Calculated properties

- bare GaN(10-10) surface, surface Ga atom (bonded to 3 N, and to Cl of the adsorbate; 0.2 Å below the adsorbate-free surface's top heavy atom; one of 2 alike) beside reacted SiHCl3 (split into Cl2HSi (on Ga and N) and Cl (on Ga)), coverage = 1.01/nm2: r2SCAN+rVV10 (remark: other products may be lower) shortest Ga-N bond distance 1.81 angstrom, length of the longest gallium–nitrogen bond 1.92 angstrom, gallium–chlorine bond distance to the adsorbate 2.42 angstrom